Formula	Case	Functional	¹⁷O principal hyperfine coupling constant (smallest in magnitude) [MHz]	Principal component of A(¹⁷O) with the second-largest magnitude [MHz]	Oxygen-17 hyperfine interaction tensor eigenvalue farthest from zero [MHz]	Core spin-polarisation contribution to A_iso(¹⁷O) [MHz]
m-hafnium dioxide	Au_Hf defect, charge +2, spin 1/2, about C1 symmetry, nucleus: O with 3 Hf at 2.15 to 2.20 Å, with the most spin	HSE	70.6	71.2	-289	103